Calculated properties

At the PBE+D3(BJ) level, a sheet of Sb2Te3 (Pnma) (1 layer) shows an electron affinity (EA) of 3.99 eV.
According to DFT-PBEsol, a neutral vacant Te site (6-fold site) in a sheet of SnSb2Te4 (28-atom supercell) has a calculated energy separation between the highest filled and lowest empty states of 0.102 eV.
At the DFT-PBEsol level, a neutral H interstitial in Si2GeO6 (C2) (36-atom cell, from the pure elements) shows an energy of formation of 1.74 eV.
According to EAM (force field), Fe3Ni2 (C2/m, #12) has a G_VRH of 86.59 GPa and an isotropic Young's modulus in the Voigt–Reuss–Hill (VRH) scheme of 228.7 GPa. When Fe0.60Ni0.40 (alloy, Fm-3m) is measured, the shear modulus is 72 GPa (paramagnetic-state modulus).
According to DFT-PBEsol, a neutral In-on-Ga antisite (site 5 of 5) in InGa5N6 (Cm) (36-atom cell, from the pure elements) has an energy of formation of 1.55 eV.
According to SCAN, Fe3PtNi8 (Pmmm) has a density of states within about 0.4 eV of the Fermi energy of 0.609 states/eV per atom, a DOS spin polarization near EF of -50.86 % and a highest spin moment of any atom of 3.221 Bohr magnetons.
According to SCAN, a substitutional Ti impurity at the W site in ε-W2C (16.7% Ti doping) has a density of states within about 0.4 eV of the Fermi energy of 0.417 states/eV per atom.
At the GFN1-xTB (tight binding) level, CuAu-I Al0.5Ga0.5As shows a mean atomic volume of 22.8 Å³ per atom.